The reaction O-Hf(OMe)3* + H2S → O-Hf(OMe)2(SH)* + MeOH (co-reactant's ligand exchange; following O-H* + Hf(OMe)4 → O-Hf(OMe)3* + MeOH; the grafted Hf is bonded to one O and one OH of the surface) on α-cristobalite SiO2(101) with 4.9 Q3 silanols (single Si-OH) per nm² (periodic surface cell, 1.63 nm²) was studied in transition-state theory on ωB97M-V//r2SCAN+rVV10 (remark: r2SCAN+rVV10 missed its lab check on barriers; the products lie above the transition state), where its log10 of the rate constant in s⁻¹ from the adsorbed state at 300 °C equals 8.9 and its log10 of the rate constant in s⁻¹ from the adsorbed state at 400 °C equals 9.3.
Within DFT-r2SCAN, a Zn atom (bonded to 4 O; 3.62 Å from the defect) at an O vacancy (charge 0; the missing O was bonded to 2 In and 1 Ga; nearest metals Ga at 1.2 Å, In at 1.8 Å, In at 2.6 Å, Ga at 3.3 Å and Zn at 3.6 Å) in amorphous InGaZnO4 of low density (5.53 g/cm³) (remark: not checked against measurements; a learned potential made the glass; with the core hole its sign may differ) is found to have an initial-state ΔBE(Zn 1s) vs. the Zn mean in the defect-free film of -0.58 eV and an initial-state Zn 1s core-level binding energy shift relative to the same atom in the defect-free structure of -0.16 eV.
bond cleavage in O3* to yield O2* and O* on Rh(111) with an acetylacetonate adlayer of 1.9 ligands nm⁻² (1.57 nm² cell, acac: acetylacetonate) was studied in harmonic transition-state theory on RPBE//rev-vdW-DF2 (remark: the layer rearranges into a higher form than its reference, and a lower one may exist; no saddle, as the path falls straight to the products; may be too fast, as any rise to the separated fragments isn't counted; a reactant or product has no intact minimum), where its log10 of the reverse rate coefficient in s⁻¹ per surface site at 300 °C, for unit coverages of the reacting species equals -5.4.
Within rev-vdW-DF2, gaseous Fe(C8H7F3NOS)2(OtBu) (C8H7F3NOS has SMILES Cc1nc(C=C([O-])C(F)(F)F)sc1C) (from the crystal with space group P-1, 2 formula units per primitive cell) is found to have a dipole moment of 2.73 D, a mean bond length ⟨d(Fe–O)⟩ of 1.905 Å and a mean bond length ⟨d(Fe–N)⟩ of 2.179 Å.
Bi-doped tetragonal (P42/nmc) ZrO2 with Bi on 12.5% of cation sites and compensating vacancies on 3.12% of O sites (cell and ions relaxed to zero stress, single Zr28Bi4O62 SQS cell) was studied in DFT-HSE06 (remark: not checked against measurements; the tetragonal cell is distorted, and is tetragonal only on average), where its smallest pseudocubic lattice constant equals 5.121 Å, its middle pseudocubic lattice parameter equals 5.131 Å and its length of the longest pseudocubic cell edge equals 5.249 Å.
Within DFT-r2SCAN, P substituting for W at the coincidence interface of tetragonal WSi2(110) with Ti-terminated TiN(111) (one solute atom per 0.71 nm², matched at 4:9 surface cells, rotated by 0.2°, TiN strained by 1.2% and 0.4%) (remark: not checked against measurements; an idealized interface, with no sites tried inside the TiN; the conductor would break within itself first) is found to have an E_seg^surf for solute left on TiN after separation (reference: substitutional site in bulk WSi2, negative if bound) of -6.64 eV.
Within ωB97M-V//PBE0-D3(BJ), the gas-phase reaction ZnCl(OMe) → ZnHCl + HCHO (remark: not checked against measurements) is found to have a ΔH‡ (298 K), one step of 155.0 kJ mol⁻¹, a Gibbs activation energy of the one-step reaction at 298 K and 1 bar of 158 kJ mol⁻¹, a Gibbs activation energy of the one-step reaction at 500 K and 1 bar of 159 kJ mol⁻¹ and a Gibbs activation energy of the one-step reaction at 700 K and 1 bar of 160 kJ mol⁻¹.
the second intermediate formed during Si–N scission of the Si3N4 model cluster Si(NHSiH3)2F-NHSiH3 by HF2⁻ in water (3 further explicit waters, etchant at 1 mol/L, associative path; at this point: adduct) was studied in ωB97M-V/SMD//B3LYP-D4, where its Wiberg bond index of the Si–N bond to the leaving group equals 0.52, its IAO atomic charge at the Si centre equals 1.83 e and its IAO charge on the leaving N equals -0.95 e.
Within rev-vdW-DF2, a vacancy of As beside a vacancy of As in free-standing monolayer arsenene (buckled honeycomb) (remark: depends on the cell's size; not checked against measurements) is found to have a formation energy for q = 0 with μ_As = E(bulk As) of 1.94 eV and a formation energy when neutral (with As from the monolayer itself) of 2.19 eV.
An H atom (neighbours Zn at 1.72 Å (which has 3 O), Ga at 1.73 Å (4 O); nearest O at 2.50 and 2.65 Å) at an O vacancy holding two H (charge 0; as two H on metals; the missing O was bonded to 1 In, 1 Ga and 2 Zn; nearest metals Zn at 1.9 Å, Ga at 1.9 Å, Zn at 2.2 Å, In at 2.8 Å and Ga at 3.4 Å) in a-InGaZnO (In:Ga:Zn = 3:1:2) was studied in LAK on r2SCAN geometries (remark: such values missed their lab check, which had only other elements; a learned potential made the glass), where its ²H QCC (C_Q) equals 0.061 MHz and its electric field gradient asymmetry parameter equals 0.42.
Within DFT-r2SCAN, ZrO2:Al (Pca2₁, 18.8% cation-site substitution, 4.69% of O sites vacant for charge balance) (cell and ions relaxed to zero stress, single Zr26Al6O61 SQS cell) (remark: not checked against measurements; the polar phase is strongly distorted) is found to have a bulk modulus (Voigt–Reuss–Hill average) of 178 GPa and a shear modulus (Voigt–Reuss–Hill average) of 73 GPa.
Within r2SCAN-D4//ωB97X-D3(BJ), gaseous Mo(EtCp)(CO)2 (name: dicarbonyl(ethylcyclopentadienyl)molybdenum) (remark: not checked against measurements; a ground state's spin is unsure) is found to have an adiabatic ionization potential with rearrangement of the cation of 6.82 eV.
Within r2SCAN+rVV10, Ruddlesden-Popper Sr2TiO4 with 1 Sr replaced by La and 1 Ti replaced by Al per 4 formula units (lowest arrangement found, stress-free, space group Pmm2, the ideal Ruddlesden-Popper cell's axes a ≤ b) (remark: not checked against measurements; includes local shifts around the defects) is found to have an average polar displacement of Ti along a of 0.000 Å, a mean Ti polar displacement along the b axis of 0.000 Å, an average polar displacement of Ti along c of 0.007 Å and a polarization P from ionic displacements and formal charges of 0.9 μC cm⁻².
the reactant complex of the gas-phase protolysis MoO2Cl2 + CH3CH(CH3)OH → MoO2(CH3CH(CH3)O)Cl + HCl (singlet) was studied in PBE0-D3(BJ)//ωB97X-D3(BJ) (remark: not checked against measurements), where its 298 K enthalpy referenced to the isolated reactants equals -44.9 kJ mol⁻¹.
Within DFT (LDA), wurtzite Al0.83Sc0.17N with Ga on 50% of the cation sites (stress-free, one quasi-random Ga24Al16Sc8N48 cell) (remark: the same calculation in r2SCAN+rVV10 missed its lab check) is found to have an ε∞,⊥ of 5.50 and an ε∞,∥ of 5.68.
F⁻-induced Si–O bond scission in Si(CH3)3–OH (low-k SiCOH cluster model) in aqueous solution (3 added explicit waters, c(etchant) = 1 mol/L, along the associative path) was studied in ωB97M-V/SMD//B3LYP-D4 (remark: this method missed its lab check), where its reactant-complex free energy at 25 °C, referenced to the free reactants equals 27.3 kJ mol⁻¹, its ΔG_TS1 relative to the sum of the isolated reactants (Si–F bond making, T = 25 °C) equals 84.9 kJ mol⁻¹, its ΔGIM relative to the sum of the isolated reactants (adduct intermediate, T = 25 °C) equals 68.3 kJ mol⁻¹, its ΔG‡(TS2) with respect to the separated reactants for Si–O bond scission at 25 °C equals 96.4 kJ mol⁻¹ and its ΔG(separated reactants → product complex) at 25 °C equals 73.3 kJ mol⁻¹.
Within HSE06+rVV10 on r2SCAN+rVV10 geometries, Pt adatom on a free-standing 1T-ZrS2 monolayer containing a single top-layer S vacancy (remark: not checked against measurements) is found to have a top-to-bottom penetration barrier (Eb) from the as-landed adsorbed state of 2.50 eV and a bottom-to-top penetration barrier (Eb) from the as-landed adsorbed state of 1.06 eV.
the aqueous equilibrium [Ca(NH3)(H2O)7]²⁺ ⇌ [Ca(NH3)(OH)(H2O)4]⁺ + 2 H2O + H⁺ was studied in LC-ωPBE-D3(BJ)/SMD//B3LYP-D4 with no outer waters and a literature proton hydration energy (remark: the same calculation in ωB97M-V/SMD missed its lab check; the method's mean absolute error on like measurements is 4.1 log units), where its acid dissociation constant (pKa) at 25 °C equals 14.3.
the H-transfer step from adsorbed CH3C(CH)(CH3)NH2 to the Ni(111) surface, CH3C(CH)(CH3)NH2* → CH3C(C)(CH3)NH2* + H* was studied in rev-vdW-DF2, where its stretched C-H bond length in the TS geometry (bond breaking) equals 1.72 Å, its ν‡ (magnitude of the imaginary frequency, fixed slab) equals 672 1/cm, its q_Bader(ads) at the TS equals -0.31 e and its ZPE correction to Ea,fwd equals -0.11 eV.
Within HSE06 + transition-state theory with a kT/h prefactor, a regular O atom near the interface of amorphous Al2O3 on β-Ga2O3(-201) (3.1 Å into the amorphous Al2O3 from interface 1, total charge +1, reaction: O-H → H on another O, sought towards the channel's middle) (remark: one path at one site in one model; not checked against measurements) is found to have a log10 of the reverse-reaction rate per second with zero-point vibrational energy correction, 125 °C of 10.5 and a log10 of the reverse-reaction rate per second with zero-point vibrational energy correction, 400 °C of 11.7.
substitutional Os on the Mo site in freestanding 2H-MoSe2 monolayer was studied in dielectric-dependent range-separated hybrid r2SCAN, where its favored charge state with the Fermi energy at the gap centre equals 0.00 e, its upper end of the range of stable charges equals 2 e and its lower limit of the stable charge-state range equals -1 e.
Within DFT-r2SCAN, C-site Ge (Ge_{C}) in Si2CN4 in Aea2 is found to have a no. of unpaired electrons for defect charge +1 of 1, a no. of unpaired electrons for defect charge 0 of 0.0, a no. of unpaired electrons for defect charge -1 of 1, a no. of unpaired electrons for defect charge -2 of 0.0 and a local magnetic moment on the Ge atom in charge state -1, within its PAW sphere of 0.24 μ_B.
Mg at a substitutional site (Mg_{Si}) in Si (charge -1, spin 1/2, about C3v symmetry, nucleus: Mg with 4 Si at 2.49 to 2.66 Å, part of the defect, 2.66 Å from the atom with the most spin) was studied in r2SCAN on HSE06 geometries (remark: the isotropic part lacks core polarization), where its isotropic HFCC of magnesium-25 equals 0.04 MHz and its anisotropic ²⁵Mg hyperfine coupling constant b (A∥ = a + 2b) equals -2.86 MHz.
Within harmonic transition-state theory on r2SCAN+rVV10//rev-vdW-DF2, SiH2Cl* → SiHCl* + H* on Co/Si-terminated CoSi2(110) (remark: the same calculation in rev-vdW-DF2 missed its lab check on barriers) is found to have a log10 of the forward rate constant in s⁻¹ at 200 °C of 11.8, a log10 of the forward rate constant in s⁻¹ at 300 °C of 12.1, a log10 of the forward rate constant in s⁻¹ at 400 °C of 12.3 and a log10 of the reverse rate coefficient in s⁻¹ per surface site at 300 °C, for unit coverages of the reacting species of 11.8.
Within r2SCAN ΔSCF on r2SCAN+rVV10 geometries, a surface Mo atom (bonded to H and 10 Mo, and to C of the adsorbate; level with the adsorbate-free surface's top heavy atom; one of 2 alike) beside intact adsorbed RuCp2 on clean Mo(110) surface (coverage 0.89 × 10¹⁴ cm⁻²) (remark: its lab check passed, but had no case like this; partly dissociated, with a bond stretched by over 18%) is found to have a Mo 3d5/2 core-level binding energy (CLBE, Fermi-level reference, aligned to one measured peak) of 227.68 eV, a molybdenum 3d5/2 core-electron binding energy shift (ΔCEBE) from the same level in the substrate of -0.22 eV, a Mo 3d5/2 XPS shift due to initial-state effects, measured from the substrate's own peak of -0.13 eV and a final-state (screening) contribution to the Mo 3d5/2 binding energy shift from the substrate line of -0.09 eV.
Within rev-vdW-DF2, CH2C on the Al/Sc-terminated (111) surface of Al3Sc (remark: this method missed its lab check) is found to have a formation energy with CH4(g) and H2(g) as reference states of 2.33 eV.
Within optB88-vdW//rev-vdW-DF2, cyclo[C(CHCH3)CHCHCHCH]* → cyclo[C(CHCH3)CCHCHCH]* + H* on Ni/Si-terminated NiSi(111) (remark: the same calculation in rev-vdW-DF2 missed its lab check; the surface itself rearranges) is found to have a reaction barrier measured from the adsorbed reactant of 1.83 eV and a transition-state level on the energy profile, with the gas-phase reactant as zero of -0.52 eV.
Within B2GP-PLYP-D3(BJ)//ωB97X-D3(BJ), gaseous MoCl2Br3 (name: tribromodichloromolybdenum) (remark: not checked against measurements; a ground state's spin is unsure) is found to have an AIE of 8.54 eV.
A Hf atom (bonded to 7 O at 2.03 to 2.24 Å; 6.3 Å into the orthorhombic HfO2 from the interface) in a stack of orthorhombic HfO2(100) on amorphous SiO2 was studied in HSE06 ΔSCF (remark: atoms' shifts narrowly missed their lab check; one small model of the interface; the frozen core made Hf's shifts 21% too large in test molecules), where its ΔBE(Hf 4f) vs. the o-HfO2 interior mean equals 0.08 eV.
Within PBEsol + dilute-defect thermodynamics, a Pd-on-Al antisite defect (Pd_{Al}) in PdAl in P2_13 (remark: not checked against measurements) is found to have an apparent defect formation energy at 300 °C, stoichiometric composition of 1.59 eV, an apparent activation energy of defect formation at 300 °C for a 0.2 at.% Al excess of 3.18 eV and an apparent activation energy of defect formation at 300 °C for a 0.2 at.% Pd excess of 0.00 eV.
wurtzite Al0.67Sc0.33N co-doped with Mg (4.17% of cation sites) and Ti (4.17% of cation sites) (cell and ions relaxed to zero stress, single Al28Sc16Ti2Mg2N48 SQS cell) was studied in DFT-HSE06 (remark: the same calculation in r2SCAN+rVV10 missed its lab check), where its ε∞,⊥ equals 4.86 and its ε∞,∥ equals 5.14.
Within r2SCAN-D4//ωB97X-D3(BJ), the gas-phase reaction Mo(cyclo[CH2CHCHCHCHCHCH])(CO)2 + SiH3NHSiH3 → MoH(cyclo[CH2CHCHCHCHCHCH])(N(SiH3)2)(CO)2 (second reactant: a molecular model of an imide bridge; surface modeled: silicon nitride) (remark: not checked against measurements) is found to have a Δ‡H at 298 K (singlet PES, referenced to separated reactants) of -18.6 kJ mol⁻¹.